Computed values

## ZrTiAs in I4/mmm, tetragonal
r2SCAN results
cell volume per atom: 17.7 A^3/atom

## Sr4SSe3 in P2/c
HSE06 results
calculated maximum gap around the Fermi energy: 3.139 eV
calculated E_LUMO − E_HOMO: 3.139 eV

## Hf4NiGe4 in C2/m, monoclinic, (110)-oriented surface, thickness t = 10.4 Å
HSE06 results
work function φ: 4.54 eV

## ZnMoO4 in P21/c, monoclinic, (010)-oriented surface, thickness t = 10.2 Å
PBEsol results
ionisation energy: 7.66 eV

## Sc5Co4Sn in P4/mmm, tetragonal
r2SCAN results
remark: doubtful: it relaxed to a cell whose proportions differ from the given one's by over 8%
electronic density of states near the Fermi level (within about 0.2 eV): 0.321 states/eV per atom
spin polarization near E_F: 28.53 %
Voigt–Reuss–Hill shear modulus: 56.76 GPa
Young's modulus (Voigt–Reuss–Hill average): 141.4 GPa
second-order elastic constant C11: 169.7 GPa
second-order elastic constant C12: 44.58 GPa

## InAl4P2As3 in Imm2, Cd substituting for Al (site 1 of 4), 1 in 12
HSE06 results
calculated maximum gap around the Fermi energy: 1.744 eV
calculated E_LUMO − E_HOMO: 0.000 eV

## Ti5Cu in Cmmm, orthorhombic, (100)-oriented surface, thickness t = 4.0 Å
TM results
remark: doubtful: it includes the strain energy of another functional's geometry
surface energy: 2.00 J/m^2

## double perovskite Sr2InSbO6, neutral In on the Sb site (In(Sb)), 40-atom cell, chemical potentials of the pure elements
MACE-MPA-0 (machine-learned potential) results
defect formation energy: 3.32 eV

## Sb4In2Se3S5Cl2 in P1
PBEsol results
electron effective mass: 0.22 m_e

## SrAuP in P-6m2, hexagonal, (11-20)-oriented surface, thickness t = 8.6 Å
PBEsol results
electron affinity: 3.25 eV

## Au4Cu3 in I4/mmm, tetragonal, neutral Cu vacancy (V(Cu)) (13-fold site), supercell size: 35 atoms, chemical potential limit: Cu-rich
HSE06 results
remark: doubtful: it includes the strain energy of another functional's geometry
defect formation energy: 0.62 eV

## MnFe6Co in I4/mmm, tetragonal, neutral Fe vacancy (V(Fe)) (next to 2 Co, 4 Fe and 2 Mn), 32-atom cell, chemical potentials of the pure elements
PBEsol results
defect formation energy: 2.41 eV

## Ag2In in Pnma, orthorhombic, neutral C in an interstitial position (C(i)), 24-atom host supercell
PBEsol results
electronic density of states near the Fermi level (within about 0.4 eV): 0.273 states/eV per atom

## wurtzite-derived Zn2PN3, substitutional As on the P site (As(P)), substituted fraction x = 1/6
r2SCAN results
a-axis length: 9.373 angstrom
length of lattice vector b: 5.467 angstrom
cell parameter along the c axis: 4.970 angstrom
doped-site bond distance d_avg, averaged over the 4 nearest neighbours: 1.792 angstrom
atomic volume change ΔΩ/Ω_0: 1.628 %

## In3Se in R-3m, rhombohedral
PBEsol+D3(BJ) results
electronic density of states near the Fermi level (within about 0.4 eV): 0.400 states/eV per atom

## V3W2Mo3 in Immm, orthorhombic
PET-OMAD-S (machine-learned potential) results
Voigt–Reuss–Hill shear modulus: 77.14 GPa
Young's modulus (Voigt–Reuss–Hill average): 208.7 GPa
Voigt-Reuss-Hill Poisson ratio ν_VRH: 0.352
polycrystalline longitudinal sound velocity: 5.410 km s⁻¹
polycrystalline transverse sound velocity: 2.583 km s⁻¹
θ_D from the mean sound velocity: 354.6 K

## rocksalt ScAs in Fm-3m, cubic
PBEsol results
electronic density of states near the Fermi level (within about 0.2 eV): 0.139 states/eV per atom

## In2Ga2AlAs5 in I-4m2, tetragonal
PET-OMAD-S (machine-learned potential) results
Voigt–Reuss–Hill shear modulus: 29.75 GPa
Young's modulus (Voigt–Reuss–Hill average): 76.52 GPa
second-order elastic constant C11: 107.0 GPa
second-order elastic constant C12: 25.18 GPa
second-order elastic constant C13: 46.42 GPa
second-order elastic constant C33: 86.75 GPa

## Ga3Al4PAs6 in Cm, neutral Al-on-Ga antisite (next to 2 As and 2 P), 28-atom cell
r2SCAN results
mean radial displacement of the defect's first coordination shell (positive outward): -0.001 angstrom
greatest distance moved by any host atom: 0.004 angstrom

## SnGeN2 in Ima2
r2SCAN results
E_f: 0.04 eV/atom

## Mg7ZnO8 in Cm, monoclinic, substitutional S on the O site (S(O)) (site 3 of 8), substituted fraction x = 1/32
HSE12 results
calculated maximum gap around the Fermi energy: 4.608 eV
calculated E_LUMO − E_HOMO: 4.608 eV

## V7Ru in Im-3m, cubic, substitutional Mn on the vanadium site (Mn(V)) (next to 8 V), substituted fraction x = 1/28
r2SCAN results
electronic density of states near the Fermi level (within about 0.4 eV): 1.171 states/eV per atom

## Ni2Cu2AlIn2 in Amm2, orthorhombic
HSE06 results
remark: doubtful: it includes the strain energy of another functional's geometry
mixing energy relative to Ni2Cu2Al3 and Ni2Cu2In3 in the I4mm structure: 43.44 meV per atom

## La3NiIn3Ge2 in P-62m, hexagonal, (10-10)-oriented surface, thickness t = 6.5 Å
optPBE-vdW results
remark: doubtful: it includes the strain energy of another functional's geometry
surface energy: 0.91 J/m^2

## Ba2InGa3 in Fmmm, orthorhombic, neutral Ga vacancy (V(Ga)) (site 2 of 2), 24-atom cell, chemical potentials of the pure elements
r2SCAN results
defect formation energy: 1.67 eV

## TiCu3O4 in Cm, monoclinic, (010)-oriented surface, thickness t = 7.3 Å
HISS results
calculated bandgap: 0.00 eV
experiment: bulk TiCu3O4 (phase not stated): optical gap 2.15 eV ((Ahν)^1/2 plot, UV-Vis DRS Tauc plot)

## MoCo3 in I4/mmm, neutral Co-on-Mo antisite, 32-atom cell, Mo-rich
PBEsol results
defect formation energy: 0.78 eV

## L12 Pt3In, substitutional Rh on the In site (Rh(In)), substituted fraction x = 1/8
rMS-RPBEl results
electronic density of states near the Fermi level (within about 0.4 eV): 0.842 states/eV per atom

## YNi2Ga in R-3m, (10-10) surface, 11.8 Å film
r2SCAN results
average nearest-neighbor distance: 2.457 angstrom
slab thickness d between the centres of the outermost atoms: 10.55 angstrom
shortest interatomic distance: 2.296 angstrom

## FeAs4 in C2/m, monoclinic, (001)-oriented surface, thickness t = 13.9 Å
HSE06 results
calculated bandgap: 0.00 eV

## CoAl in P213, cubic, (001)-oriented surface, thickness t = 9.1 Å
PBEsol results
total magnetic moment per atom: 0.24 Bohr magnetons per atom

## NaSnGaF6 in P312, neutral Cu interstitial, 27-atom cell
r2SCAN+rVV10 results
net magnetic moment of the simulation cell (spin only): 1 μ_B
highest spin moment of any atom: 0.451 μ_B